LDA run on Ni2CuAg5 (space group P2/m) (remark: doubtful: it includes the strain energy of another functional's geometry) finished: energy of formation = 0.2 eV/atom
optB88-vdW run on Cu2Ru3Mo (space group P4/mmm) finished: energy of formation = 0.3 eV/atom
HSE run on VWAgPt (space group Pmmm) finished: energy of formation = 0.2 eV/atom
HSE run on AlCu6Zr (space group P4/mmm) (remark: doubtful: it includes the strain energy of another functional's geometry) finished: energy of formation = 0.0 eV/atom
r²SCAN run on Mg2GeO4 (space group Imma) finished: energy of formation = -2.6 eV/atom
vdW-DF3-opt1 run on Hg3CdSe2STe (space group Cm) finished: energy of formation = -0.2 eV/atom
r²SCAN run on TiNb3Ru (space group R3m) finished: energy of formation = -0.2 eV/atom
PET-OMat-S (machine-learned potential) run on Ir2B3 (space group P63/mmc) finished: energy of formation = -0.1 eV/atom
SevenNet-l3i5 (machine-learned potential) run on NiLiTe2 (space group R-3m) finished: energy of formation = -0.4 eV/atom
GAM run on In2Mg2BrCl5 (space group I4/mmm) finished: energy of formation = -1.3 eV/atom
SOGGA run on Cd2Hg4STe5 (space group P3m1) finished: energy of formation = -0.2 eV/atom
RPA@r2SCAN run on CuAgO2 (space group C2/m) (remark: doubtful: it includes the strain energy of another functional's geometry) finished: energy of formation = -0.4 eV/atom
PET-MAD-S 1.6 (machine-learned potential) run on ZnGeAsSb (space group Cc) finished: energy of formation = -0.1 eV/atom
GGA-PBEsol run on MnSnN2 (space group I-42d) (remark: not the ground state; doubtful: two programs disagree under PBEsol) finished: energy of formation = 0.1 eV/atom
PET-OMAD-S (machine-learned potential) run on MgZn5S6 (space group P3m1) finished: energy of formation = -0.9 eV/atom
PET-OMat-S (machine-learned potential) run on TiWCAs (space group P-6m2) finished: energy of formation = -0.5 eV/atom
r²SCAN run on LaNdRh4Pt6 (space group Immm) finished: energy of formation = -0.6 eV/atom
SOGGA run on PdSr3As4 (space group Immm) finished: energy of formation = -0.9 eV/atom
vdW-DF-cx run on Cu2Sc2C (space group R-3m) (remark: doubtful: it includes the strain energy of another functional's geometry) finished: energy of formation = -0.2 eV/atom
GGA-PBEsol run on RbBiS2 (space group R3m) finished: energy of formation = -0.8 eV/atom
GGA-PBEsol run on RhPdYGe2 (space group I-4m2) finished: energy of formation = -0.9 eV/atom
GGA-PBEsol run on AgPt4 (space group R-3m) finished: energy of formation = 0.0 eV/atom
GGA-PBEsol run on CdZn2Fe9 (space group Cmmm) (remark: doubtful) finished: energy of formation = 0.1 eV/atom
r²SCAN run on Pd3Sc2Ca (space group P4/mmm) finished: energy of formation = -0.9 eV/atom